DFT results

Task: estimate the optB88-vdW result for a neutral Zn vacancy (3-fold site) in Zn2GeSiN4 (space group Pm) (32-atom cell, from the pure elements) (remark: doubtful: it includes the strain energy of another functional's geometry).
Answer: E_form 3.93 eV

Task: estimate the DFT-LDA result for a neutral Se interstitial in Hf2SnS4Se2 (space group Cm) (27-atom cell, from the pure elements) (remark: doubtful: it includes the strain energy of another functional's geometry).
Answer: E_form 1.00 eV

Task: estimate the r2SCAN meta-GGA result for a neutral Ga-on-Mg antisite in Ca2Mg3Ga (space group R-3m) (24-atom cell, from the pure elements).
Answer: E_form -0.68 eV

Q: What does PET-OMAD-S (machine-learned potential) give for a neutral Pd interstitial in intermetallic Ba6RhPd2Au (space group R3) (30-atom cell, from the pure elements)?
A: The E_form is -0.64 eV.

Q: What does WC give for the barium strontium aluminum germanide BaSrAl4Ge4 (space group Cmmm)?
A: The density of states within about 0.4 eV of the Fermi energy is 0.237 states/eV per atom.

Task: estimate the HSE06 hybrid DFT result for the (010) surface plane of copper zinc gallium selenide CuZnGaSe3 (space group Cm) (4.0 Å film).
Answer: E_surf 0.26 J m-2

Q: What does HSE06 hybrid DFT give for a Ge dopant on a Si site in Ba3Ga3Si2NbO14 (space group P321) (1 in 4) (remark: doubtful: it includes the strain energy of another functional's geometry)?
A: The substitution energy is 3.73 eV.

Q: What does DFT (PBEsol) give for intermetallic WRu6Al5 (space group Cmmm)?
A: The compression modulus is 240 GPa.

Q: What does rSCAN give for a sheet of CrSiTe3 (space group R-3) (2 layers)?
A: The E_vac − E_CBM is 4.60 eV.

Q: What does DFT (PBEsol) give for a (100)-oriented intermetallic BaPt2Ga2 surface (space group P4/nmm) (4.4 Å film) (remark: doubtful)?
A: The density of states within about 0.2 eV of the Fermi energy is 0.394 states/eV per atom.

Q: What does optPBE-vdW give for BaAl2O4 (space group P6322)?
A: The formation energy from the elements is -3.32 eV/atom.
As measured, BaAl2O4 (hexagonal, P63) has a formation enthalpy of -2324.2 kJ/mol (298 K).

Q: What does r2SCAN+SOC give for a neutral Zn-on-Pt antisite in intermetallic Pt2PdZn4 (space group I4/mmm) (28-atom cell, from the pure elements)?
A: The E_form is 1.38 eV.

Q: What does SCAN+rVV10 give for a (010)-oriented Ag2GeTe3 surface (space group Cmc21) (11.4 Å film) (remark: doubtful: it includes the strain energy of another functional's geometry)?
A: The E_surf is 0.28 J m-2.

Q: What does HSE06 hybrid DFT give for a neutral Au-on-Pd antisite in intermetallic PdAuIn4 (space group P4/mmm) (24-atom cell, from the pure elements) (remark: doubtful: it includes the strain energy of another functional's geometry)?
A: The E_form is 0.89 eV.

Task: estimate the WC result for a (11-20)-oriented intermetallic SrAu2Cu surface (space group R-3m) (11.1 Å film).
Answer: density of states within about 0.2 eV of the Fermi energy 0.297 states/eV per atom

Task: estimate the r2SCAN meta-GGA result for a neutral Y-site vacancy (site 2 of 2) in yttrium molybdenum carbide Y3MoC3 (space group Cmcm) (28-atom cell).
Answer: density of states within about 0.4 eV of the Fermi energy 0.262 states/eV per atom

Task: estimate the r2SCAN+D4 result for As substituting for O (site 1 of 3) in LaB3O6 (space group C2/c) (1 in 36) (remark: doubtful).
Answer: computed widest gap in the density of states around EF 2.047 eV

Task: estimate the r2SCAN+D3(BJ) result for a neutral S-site vacancy (site 2 of 3) in Zn8S3Se3Te2 (space group P3m1) (48-atom cell, from the pure elements).
Answer: E_form 4.39 eV

Task: estimate the HSE12s result for a C dopant on a F site (2-fold site) in calcium silver fluoride CaAg5F8 (space group I-4) (1 in 16).
Answer: density of states within about 0.4 eV of the Fermi energy 0.139 states/eV per atom

Q: What does DFT (PBEsol) give for Cd8SeTe7 (space group Pmm2) (remark: doubtful)?
A: The optical constant n at 589 nm is 3.457, the optical constant n at 193 nm is 1.260 and the extinction coefficient κ (λ = 193 nm) is 2.239.

Q: What does BLYP give for a Zn dopant on a Cu site in intermetallic NbPtCu4 (space group F-43m) (1 in 16) (remark: doubtful: it includes the strain energy of another functional's geometry)?
A: The substitution energy is -0.10 eV.

Task: estimate the MS0 result for V substituting for Zr in L12 ZrAl3 (space group Pm-3m) (1 in 8).
Answer: density of states within about 0.4 eV of the Fermi energy 0.436 states/eV per atom

Q: What does HSE06 hybrid DFT give for a neutral Y-site vacancy (6-fold site) in Y8Si3Te3Se (space group R-3m) (30-atom cell, from the pure elements) (remark: doubtful: it includes the strain energy of another functional's geometry)?
A: The E_form is 4.51 eV.

Task: estimate the B1WC result for a neutral Hg-site vacancy (site 4 of 5) in beryllium mercury telluride Be2Hg5Te7 (space group Cm) (42-atom cell).
Answer: largest atomic spin magnetic moment 0.054 μ_B

Task: estimate the HISS result for a Hf dopant on a vanadium site in L12 VCo3 (12.5% Hf).
Answer: density of states within about 0.4 eV of the Fermi energy 0.263 states/eV per atom

Task: estimate the PBEsol+DMFT result for TiPtAu (space group I4mm).
Answer: computed band gap 0.00 eV

Task: estimate the r2SCAN meta-GGA result for W2OsTe4 (space group P-1).
Answer: electron band mass 0.71 mₑ

Task: estimate the DFT (PBEsol) result for the (001) surface plane of titanium manganese oxide TiMnO4 (space group P2/c) (4.9 Å film) (remark: not the ground state).
Answer: magnetic moment per atom 0.50 μ_B/atom

Task: estimate the HSE06+D3 result for a sheet of Si2Te2I (space group P-1) (2 layers).
Answer: computed minimum direct energy gap 2.553 eV

Q: What does TM give for a (100)-oriented intermetallic CrRu2 surface (space group Pnma) (5.1 Å film)?
A: The E_vac − EF is 4.69 eV.

Task: estimate the DFT (PBEsol) result for the (010) surface plane of thallium fluoride TlF3 (space group Pnma) (7.1 Å film).
Answer: E_surf 0.16 J m-2

Task: estimate the rev-vdW-DF2 result for Pd6AuIn8 (space group R-3).
Answer: density of states within about 0.4 eV of the Fermi energy 0.357 states/eV per atom